First-principles data

| crystal | symmetry | theory | remark | formation enthalpy [eV atom⁻¹] | lab value |
|---|---|---|---|---|---|
| monoclinic KAg₂SbSe₃S | #8 | DFT (r2SCAN) | doubtful: it relaxed to a cell whose proportions differ from the given one's by over 8% | -0.47 | - |
| monoclinic PbSi₄GeC₄ | #8 | PET-OMat-S (machine-learned potential) | - | 0.32 | - |
| monoclinic InCdBiBr₂Cl₄ | #5 | DFT (r2SCAN) | - | -1.13 | - |
| rhombohedral diindium trioxide (In₂O₃) | #160 | DFT (PBEsol) | - | -1.59 | In2O3 (Ia-3): formation enthalpy -930.9 kJ/mol, or -1.93 eV/atom (298 K) |
| orthorhombic ZrSnS₂Se₂ | #44 | DFT (PBEsol) | - | -0.87 | - |
| tetragonal Ni₃CuAl₄ | #123 | DFT (PBEsol) | - | -0.57 | - |
| wurtzite-derived Zn₂PN₃ | - | DFT (LDA) | - | -0.93 | - |
| In2Ga3AlP2As4 | P1 | SCAN+rVV10 | - | -0.37 | - |
| trigonal GaAl₂As₃ | #157 | PET-MAD-S 1.6 (machine-learned potential) | - | -0.55 | - |
| Zn4SeS3F4 | P1 | PET-MAD-S 1.6+D3(BJ) (machine-learned potential) | - | -1.50 | - |
| tetragonal LaIrIn₅ | #123 | DFT (LDA) | - | -0.47 | - |
| monoclinic Ba₂Cu₂HfSe₃S₂ | #12 | DFT (PBEsol) | - | -1.38 | - |
| hexagonal YZnP | #187 | optPBE-vdW | - | -0.82 | - |
| cubic TiAu₂Zn | #225 | PET-OMAD-S (machine-learned potential) | - | -0.39 | - |
| LiAl2S3I | Cm | PET-MAD-S 1.6 (machine-learned potential) | - | -1.32 | - |
| monoclinic Ta₄Nb₂C₅N | #8 | DFT (PBEsol) | - | -0.43 | - |
| Sr3Fe2PbO9 | P-3m1 | mBEEF | doubtful: it includes the strain energy of another functional's geometry | -2.07 | - |
| tetragonal MoPd₄ | #87 | SevenNet-l3i5 (machine-learned potential) | - | -0.12 | - |
| monoclinic titanium orthosilicate (TiSiO₄) | #13 | rVV10 | doubtful: it includes the strain energy of another functional's geometry | -2.94 | - |
| hexagonal Sc₃CoAl₃Si₂ | #189 | DFT (r2SCAN) | - | -0.75 | - |
| trigonal TlZnRhI₆ | #149 | r2SCAN-L | - | -0.63 | - |
| orthorhombic Y₃ScAg₆ | #38 | DFT (r2SCAN) | - | -0.29 | - |
| orthorhombic ordered SnS₀.₅Se₀.₅ | #31 | rVV10 | - | -0.54 | - |
| rhombohedral Mn₃W₃Si₂ | #155 | RPA@PBEsol | doubtful: it includes the strain energy of another functional's geometry | -0.10 | - |
| monoclinic Pd₂Ag₃ | #12 | hybrid DFT (HSE06) | - | -0.13 | - |
| rhombohedral Sc₂ZnAl₃ | #166 | DFT (r2SCAN) | - | -0.52 | - |
| In3Ga2Tl2P7 | R3m | DFT (PBEsol) | - | -0.11 | - |
| tetragonal ZrPd₂Zn | #139 | r2SCAN+SOC | - | -0.69 | - |
| tetragonal VGaRu₂ | #123 | DFT (r2SCAN) | - | -0.46 | - |
| trigonal Y₂ZrIr₃ | #164 | DFT (r2SCAN) | - | -0.87 | - |
| LaBiAl2O6 | R3 | r2SCAN+D3(BJ)-ATM | - | -2.98 | - |
| rhombohedral RuCo₃ | #166 | optB86b-vdW | doubtful: it includes the strain energy of another functional's geometry | 0.17 | - |